First-principles data

We ran r2SCAN+rVV10 on a (001)-oriented ferroelectric KNbO$_3$ film (P4mm) sandwiched between short-circuited TiC(001) electrodes (17 cation planes thick, ending in KO, rock-salt TiC strained to fit the film, abrupt single-domain model) (remark: not checked against measurements) and found that its minimum in-plane principal strain applied to the electrode to match the film (positive for tension) is -8.1 % and its higher principal epitaxial strain of the electrode on the film (tensile positive) is -8.1 %.